Computed values

| Formula | Symmetry | Case | Theory | Remark | Calculated electronic band gap [eV] | lab value |
|---|---|---|---|---|---|---|
| Sc3Ni2Hg | P4/mmm | in the unit cell of Sc3Ni2Zn | hybrid DFT (HSE06) | - | 0.00 | - |
| CoCuPt8 | Cmmm | - | mTASK | - | 0.00 | - |
| Si3GeSn2 | P3m1 | - | hybrid DFT (HSE06) | - | 0.41 | - |
| CdSiN2 | I-42d | P = 2 GPa | r2SCAN+D4 | - | 2.31 | - |
| magnesium dicarbide (MgC2) | P42/mnm | - | hybrid DFT (HSE06) | - | 3.73 | - |
| LiSc2TaO6 | R3 | (0001) in-plane biaxial strain of +2.25% | hybrid DFT (HSE06) | - | 5.87 | - |
| cotunnite-type zirconium oxide | Pnma | - | DD-RSH-CAM+SOC | - | 5.21 | ZrO2 (phase not stated): band gap 5.8 eV (indirect) |
| BaSrTa2N2Se4 | I4mm | - | TASK | - | 0.60 | - |
| B4PAsSb2 | R3m | uniaxial strain ε = +1% along [11-20] | DSH | - | 0.98 | - |
| ordered Mg0.25Hg0.75Se | P-43m | in the unit cell of MgHg3S4 | Hartree-Fock | - | 7.04 | - |
| Ag2AuCoO4 | Pm | in the unit cell of Na2AuCoO4 | hybrid DFT (HSE06) | - | 1.98 | - |
| Fe4RuIrAl6 | I4/mmm | - | DFT (r2SCAN) | - | 0.00 | - |
| ScHf5 | P-62m | - | r2SCAN+SOC | - | 0.00 | - |
| ordered YSc0.5In0.5N2 | Cmmm | - | hybrid DFT (HSE06) | - | 1.91 | - |
| K2HfH6 | P-62m | +0.5% biaxial strain in the (0001) plane | hybrid DFT (HSE06) | - | 4.91 | - |
| CrGe2 | I4/mmm | on the lattice of CrSi2 | DFT (r2SCAN) | - | 0.00 | - |
| Ti2AlC MAX phase | P63/mmc | - | HISS+SOC | - | 0.00 | band gap 0 eV (MAX phase, a metal, no gap) |
| Al4InP3Se3 | Pmm2 | - | hybrid DFT (HSE06) | - | 1.89 | - |
| Al2NP | R3m | on the lattice of Ga2NP | hybrid DFT (HSE06) | - | 0.43 | - |
| Mn3PtC | P-4m2 | in the unit cell of Mn3PtN | hybrid DFT (HSE06) | doubtful | 0.00 | - |
| ordered ZnSn0.5Si0.5As2 | I-42m | - | HISS | - | 1.10 | - |
| CsRbSb2F8 | C2 | - | hybrid DFT (HSE06) | - | 5.68 | - |
| Ga4CN2O | I-42m | on the lattice of Al4CN2O | hybrid DFT (HSE06) | - | 3.28 | - |
| Pb2SnZnSe4 | Pm | - | PBE0 | - | 2.25 | - |